Calculated properties

* Ga2NAs (space group P-4m2, tetragonal), neutral Ga vacancy, 32-atom supercell, referenced to the pure elements: PET-MAD-S 1.6 (machine-learned potential) defect formation energy 1.57 eV